Calculated properties

A nanosheet of WMoSe4 was studied in PBEsol, where its electron affinity χ equals 3.69 eV.
D0a TaNi3 (-3.6% [001] uniaxial strain) was studied in PET-OMat-S (machine-learned potential), where its elastic strain energy equals 13.52 meV atom⁻¹ and its uniaxial normal stress (compression negative) equals -9.915 GPa.
Within LAK, K2PbSnO3 [C2] is found to have a directional harmonic mean hole mass ⟨1/mh*⟩⁻¹ of 0.264 mₑ.
BaTeSe [Fmmm] (+1% isotropic strain within the (010) plane) was studied in PBEsol, where its distance from Te to its farthest first-shell neighbor equals 2.766 Å and its ε⊥ (normal to the (010) plane) equals -0.352 %.
Zr2CN [R-3m] was studied in r2SCAN+rVV10 (remark: doubtful: it includes the strain energy of another functional's geometry), where its relative energy vs. P-3m1 ordering equals -34.15 meV atom⁻¹.
Pb2SSe [P4/mmm] was studied in LDA, where its enthalpy of formation equals -0.56 eV/atom.
ScInGa2Al2N6 [Cm] (+1% isotropic strain within the (100) plane) was studied in r²SCAN, where its mean atomic volume equals 12.4 Å^3/atom.
Within PBEsol, Bi2Ga2AlN5 [I-4m2] (same cell size and shape as In2Ga2AlN5) is found to have a DOS(EF) of 0.233 states/eV per atom.